DFT results

NiPd4Au2 (Cmmm) was studied in r2SCAN meta-GGA, where its electric field gradient Vzz at Ni equals 3.05 ×10²¹ V/m², its EFG asymmetry parameter η at the Ni site equals 0.05, its absolute value of the nuclear quadrupole coupling constant of nickel equals 12.0 MHz and its maximum nickel nuclear quadrupole resonance (NQR) frequency equals 5.99 MHz. Sc₃RuPd₂Ge₃ (Amm2) was studied in r2SCAN meta-GGA, where its electric field gradient Vzz at Ru equals -2.99 ×10²¹ V/m², its EFG asymmetry parameter η at the Ru site equals 0.90, its absolute value of the nuclear quadrupole coupling constant of ruthenium equals 33.3 MHz, its maximum ruthenium nuclear quadrupole resonance (NQR) frequency equals 8.96 MHz, its electric field gradient Vzz at Pd equals 3.74 ×10²¹ V/m² and its EFG asymmetry parameter η at the Pd site equals 0.84. Within r2SCAN+rVV10, Y₈BiSb₅ (I4̄) is found to have an electric field gradient Vzz at Bi of 17.3 ×10²¹ V/m², an EFG asymmetry parameter η at the Bi site of 0.00, an absolute value of the nuclear quadrupole coupling constant of bismuth of 176 MHz and a maximum bismuth nuclear quadrupole resonance (NQR) frequency of 29.4 MHz. Within r2SCAN+rVV10, C₈H₄N₈Tl₂ (C2/c) is found to have an electric field gradient Vzz at Tl of 8.55 ×10²¹ V/m² and an EFG asymmetry parameter η at the Tl site of 0.76. Within r2SCAN+U, TlCu2ZrF8 (C2/m) is found to have an electric field gradient Vzz at Tl of -11.9 ×10²¹ V/m², an EFG asymmetry parameter η at the Tl site of 0.01, an electric field gradient Vzz at Cu of 9.68 ×10²¹ V/m², an EFG asymmetry parameter η at the Cu site of 0.39, an absolute value of the nuclear quadrupole coupling constant of copper of 51.5 MHz and a maximum copper nuclear quadrupole resonance (NQR) frequency of 26.4 MHz. Within r2SCAN+rVV10, Ba3GaAs3 (Cmce) is found to have an electric field gradient Vzz at Ga of 1.70 ×10²¹ V/m², an EFG asymmetry parameter η at the Ga site of 0.84, an absolute value of the nuclear quadrupole coupling constant of gallium of 7.04 MHz and a maximum gallium nuclear quadrupole resonance (NQR) frequency of 3.91 MHz. LaRhIn (C2/m) was studied in r2SCAN meta-GGA, where its electric field gradient Vzz at In equals 10.3 ×10²¹ V/m², its EFG asymmetry parameter η at the In site equals 0.89, its absolute value of the nuclear quadrupole coupling constant of indium equals 192 MHz and its maximum indium nuclear quadrupole resonance (NQR) frequency equals 29.9 MHz. VNi₉Sn₂ (P4/mmm) was studied in r2SCAN meta-GGA, where its electric field gradient Vzz at V equals 1.05 ×10²¹ V/m², its EFG asymmetry parameter η at the V site equals 0.00, its absolute value of the nuclear quadrupole coupling constant of vanadium equals 1.32 MHz, its maximum vanadium nuclear quadrupole resonance (NQR) frequency equals 0.283 MHz, its electric field gradient Vzz at Sn equals 1.19 ×10²¹ V/m² and its EFG asymmetry parameter η at the Sn site equals 0.00.